Simulation summary

## Ta2Nb2Co (space group I4/mmm)
HSE results
mean density of states in a window of roughly ±0.4 eV centred on EF: 0.635 states/eV per atom

## YPbO2Cl (space group I4mm, #107)
r²SCAN results
conduction-band effective mass: 0.55 m_e

## MgAuZn2Se4 (space group I-42m), -1.2% biaxial strain in the (001) plane
r²SCAN results
lowest q = 0 optical phonon frequency ν_opt (minus sign if imaginary): 34.44 1/cm

## HfCu2 (space group P6/mmm, #191), (0001) in-plane biaxial strain of +2.25%
PET-OMat-S (machine-learned potential) results
lowest q = 0 optical phonon frequency ν_opt (minus sign if imaginary): 104.5 1/cm

## ordered PbS0.8Se0.2 (space group I4/mmm, #139)
DFT-LDA results
theoretical VBM–CBM gap: 0.2 eV

## CuCNS (space group P63mc, #186), +5.4% [0001]/[1-100] shear strain
GGA-PBEsol results
static εr: 6

## Zn3Al (space group R-3m, #166)
HSE12s results
atomic volume: 16 Å^3/atom

## HfCuPd3Zn (space group R3m, #160), in the unit cell of HfMn3CuZn
DFT-LDA results
mean density of states in a window of roughly ±0.2 eV centred on EF: 0.473 states/eV per atom

## Sc3Rh3Ge2Si (space group P-62m)
GGA-PBEsol results
stiffness matrix element C33: 223.7 GPa
stiffness matrix element C44: 96.92 GPa
Hill-averaged Poisson ratio: 0.275
isotropic aggregate VP: 6.141 km s⁻¹
transverse elastic wave velocity in the polycrystal: 3.421 km s⁻¹
elastic Debye temperature θD: 452.6 K

## Ru2Al3 (space group I4/mmm, #139)
HSE results
remark: without LO-TO splitting
maximum zone-center phonon frequency (no LO-TO splitting): 420 1/cm

## In2SbAlP3As (space group Pm, #6)
DFT-LDA results
remark: doubtful: it includes the strain energy of another functional's geometry
excess enthalpy over a mechanical mixture of Amm2 In3AlP3As and Amm2 Sb3AlP3As: 99.25 meV atom⁻¹

## LaBiAl2O6 (space group R3, #146)
DFT-LDA results
lowest q = 0 optical phonon frequency ν_opt (minus sign if imaginary): 85.46 1/cm

## WNb5 (space group Cmmm)
HSE results
mean density of states in a window of roughly ±0.2 eV centred on EF: 0.986 states/eV per atom

## zinc-blende ZnS, uniaxial [001] strain of -1%
r²SCAN results
elastic strain energy: 0.395 meV atom⁻¹
uniaxial stress σ (positive in tension): -0.600 GPa

## V2HfWS8 (space group Pmm2, #25), in the unit cell of V2TiWS8
HSE06+D3(BJ) results
mean density of states in a window of roughly ±0.4 eV centred on EF: 0.141 states/eV per atom
spin polarisation near the Fermi level: 27.95 %
maximum spin magnetic moment on a single atom: 0.971 μ_B

## Hf2ZrCN2 (space group P3m1, #156), uniaxial [11-20] strain of +1.5%
SevenNet-l3i5 (machine-learned potential) results
elastic strain energy: 2.760 meV atom⁻¹
uniaxial stress σ (positive in tension): 4.821 GPa